Calculated properties

zinc-blende silicon carbide, Ti_C center, q = +1, S = 1/2, Ti displaced into an interstitial-vacancy-like configuration, without electron-phonon scattering
functional: r²SCAN + T-matrix and Boltzmann transport
remark: this method missed its lab check on dopants that give free carriers; the defect's scattering is probably a little low; leaves out scattering by the defect's spin or reorientation; may not be converged in the phonon mesh; rough, as it's largely extrapolated to long waves
lattice thermal conductivity at 300 K (1e21 defects/cm³): 78.3 W/(m K)